Simulation summary

compound  space group  theory  formation energy [eV/atom]  experiment
Zn$_{2}$SeO$_{3}$Cl$_{2}$  P2$_{1}$/c  r2SCAN+D4  -1.30  -
ordered NaCd$_{0.5}$Zn$_{0.5}$F$_{3}$  R3  r2SCAN  -2.71  -
Sr2IrSiC6  P-6m2  PBEsol  -0.30  -
RbB$_{2}$F$_{7}$  P2  r2SCAN+rVV10  -3.15  -
Sn$_{2}$ZnBeAs$_{4}$  I-4  r2SCAN  -0.25  -
HfBaN$_{2}$  P6$_{3}$/mmc  r2SCAN  -1.42  -
NbOBrCl  C2  r2SCAN+rVV10  -1.95  -
VTi$_{2}$CaNaSiO$_{10}$  P1  r2SCANh  -3.09  -
RhTe$_{2}$ (rhodium ditelluride)  Pnnm  r2SCAN  -0.42  -
L10 RhTi  -  r2SCAN  -0.79  RhTi (phase not stated): formation enthalpy -143 kJ/mol (calorimetry at 1400 K, high-temperature mixing calorimetry)
CoP$_{2}$ (cobalt diphosphide)  P2$_{1}$/c  r2SCAN  -0.52  -
SmThN2Br  P3m1  r2SCAN  -2.02  -
InCa$_{5}$Sb$_{2}$  I4/mcm  r2SCAN+rVV10  -0.92  -
Na2Zr(O2)3  P31m  r2SCAN  -1.56  -
Rb$_{2}$Cs  P6$_{3}$/mmc  r2SCAN  0.01  -
CsNaSe2  R-3m  r2SCAN  -0.68  -